Simulation summary

h-BN in P63/mmc, Al on B's site next to B on N's site
functional: HSE06 hybrid DFT
remark: Al_B–B_N(+4) may not be converged; B_N(+1) may not be converged
complex binding energy (energy released on pairing) for Al_B^× + B_N^• + 3 h⁺ -> (Al_B–B_N)^••••: 3.28 eV